DFT results

r2SCAN+rVV10 run on Si(OEt)4 adsorbed on fluorinated α-Al2O3(0001), with 15.3 bridging F per nm², coverage 0.73 per nm², intact finished: shortest nonbonded distance from adsorbate O to surface Al = 3.40 Å